At the r2SCAN+SOC level, p-type conduction in Mg4TeSe3 (R3m, No. 160) shows a highest power factor over relaxation time (300 K) of 3.7 ×10¹⁰ W/(m K² s), a highest power factor over relaxation time (600 K) of 6.3 ×10¹⁰ W/(m K² s) and a highest power factor over relaxation time (900 K) of 8.7 ×10¹⁰ W/(m K² s).
According to r²SCAN, RhNa3H6 (Pnma, No. 62) has a strongest infrared line of 1488 cm-1, a strongest infrared line's intensity of 2976 km/mol, a total infrared intensity of 8744 km/mol and a highest polar longitudinal frequency of 2006 cm-1.
At the r²SCAN level, pyrite-type AuSb2 shows a mean linear thermal expansion (100 K) of 8.5 ppm/K, a mean linear thermal expansion (200 K) of 10.3 ppm/K, a mean linear thermal expansion (300 K) of 10.7 ppm/K, a mean linear thermal expansion (400 K) of 10.8 ppm/K, a mean linear thermal expansion (500 K) of 10.9 ppm/K and a mean linear thermal expansion (700 K) of 11.1 ppm/K.
At the r²SCAN level, TiK2Si3O9 (R3, No. 146) shows a hole Frohlich coupling of 11.4 and a mean longitudinal polar phonon of 63 meV.
At the HSE06+SOC level, holes in InPSeS3 (P1) shows a Seebeck coefficient at 600 K (doping 1e+18 per cm³) of 603 μV/K, a Seebeck coefficient at 600 K (doping 1e+19 per cm³) of 407 μV/K, a Seebeck coefficient at 600 K (doping 1e+20 per cm³) of 229 μV/K and a Seebeck coefficient at 600 K (doping 1e+21 per cm³) of 121 μV/K.
According to r²SCAN, orthorhombic Sr2Si has an electronic permittivity of 12.4, an ionic permittivity of 12.6, a refractive index of 3.52, a birefringence of 0.103, a reflectance below the gap of 0.311 and an electronic polarisability of 18.9 Å³ per formula unit.
According to r2SCAN+SOC, p-type conduction in Bi2BaSe4 (Cmcm, No. 63) (remark: The undoped crystal's own electrons and holes change the coefficient by 10 μV/K or more up to 10¹⁸ per cm³ at 300 K, up to 10¹⁹ at 600 K and up to 10²⁰ at 900 K, and the second set's often at heavier doping and lower temperature too. Those values, of which some even have their sign reversed, hang on the gap, and on giving electrons and holes the same relaxation time. r2SCAN usually makes a gap too narrow. HSE06 gives these bands a gap of 0.38 eV) has a Seebeck coefficient at 600 K (doping 1e+18 per cm³) of -106 μV/K, a Seebeck coefficient at 600 K (doping 1e+19 per cm³) of 286 μV/K, a Seebeck coefficient at 600 K (doping 1e+20 per cm³) of 294 μV/K and a Seebeck coefficient at 600 K (doping 1e+21 per cm³) of 119 μV/K.
At the r2SCAN+SOC level, p-type conduction in Ga4GeSb2Se (I-42m, No. 121) (remark: The undoped crystal's own electrons and holes change the coefficient by 10 μV/K or more up to 10¹⁹ per cm³ at 600 K and up to 10¹⁹ at 900 K, and the second set's often at heavier doping and lower temperature too. Those values, of which some even have their sign reversed, hang on the gap, and on giving electrons and holes the same relaxation time. r2SCAN usually makes a gap too narrow. HSE06 gives these bands a gap of 0.58 eV) shows a highest power factor over relaxation time (with a coefficient of at least 100 microvolt per K, 300 K) of 5.2 ×10¹⁰ W/(m K² s), a highest power factor over relaxation time (with a coefficient of at least 100 microvolt per K, 600 K) of 22 ×10¹⁰ W/(m K² s) and a highest power factor over relaxation time (with a coefficient of at least 100 microvolt per K, 900 K) of 48 ×10¹⁰ W/(m K² s).